Calculated properties

compound	space group	system	method	lowest optical phonon at the zone centre (negative if imaginary) [cm⁻¹]
Nb3B4	Immm	+3% [010]/[001] shear strain	GGA-PBEsol	199.7